We ran GFN1-xTB (tight binding) on SnSiGe$_2$ in R3m, #160 and found that its mean atomic volume is 25.3 Å^3/atom.
We ran PBE0@PBE on GeF2 in P42/mnm and found that its calculated direct band gap is 4.939 eV.
We ran vdW-DF-cx on AgGaO$_2$ in Cmmm, #65 and found that its ΔE$_f$ is -1.14 eV/atom.
When FeCo$_3$Ni$_2$ in P3m1, #156 is calculated with EAM (force field), the elastic stiffness constant C$_{44}$ is 52.79 GPa, the Hill-averaged Poisson ratio is 0.335, the polycrystalline longitudinal sound velocity is 5.308 km s⁻¹, the isotropic aggregate V$_S$ is 2.643 km s⁻¹ and the Θ$_D$ (elastic) is 395.5 K.
When a sheet of GeSb2Se2Te2 (+0.75% uniaxial strain along a shortest lattice vector) is calculated with WC, the calculated direct band gap is 0.734 eV.
When In$_2$YAlN$_4$ in P3m1, #156 (+1.5% biaxial strain in the (0001) plane) is calculated with PBE, the mean atomic volume is 15.5 Å^3/atom.
When Pb$_4$S$_2$TeSe in Pm, #6 is calculated with PBE (remark: doubtful), the average electron effective mass is 1.04 m₀.
When W$_2$Mo$_2$SSe$_7$ in P3m1, #156 (-0.5% biaxial strain in the (0001) plane) is calculated with PBE0@PBE, the calculated band gap E$_g$ is 1.75 eV.
We ran r2SCAN on Hf3Mo3C2N4 in P-3m1 (remark: doubtful) and found that its ΔE$_f$ is -0.55 eV/atom.
We ran r²SCAN+rVV10 on ZnSn$_3$O$_4$ in P4mm, #99 and found that its volumetric mass density is 5.916 g/cm³, its average nearest-neighbour interatomic distance is 2.127 angstrom, its unit-cell parameter a is 3.815 angstrom, its cell parameter along the c axis is 9.362 angstrom and its Zn-site bond length averaged over the 4 nearest neighbours is 1.982 angstrom.
We ran r2SCAN on CaHf$_2$O$_5$ in Cmcm, #63 (+1.5% biaxial strain in the (001) plane, other dimensions held) (remark: doubtful) and found that its m$_h$* (harmonic average over directions) is 1.557 m₀.
We ran PBEsol on a 2D form of PbSe (+0.5% uniaxial strain in its plane, at right angles to a shortest lattice vector) (remark: without LO-TO splitting) and found that its highest phonon wavenumber at q = 0 (without LO–TO splitting) is 171 1/cm.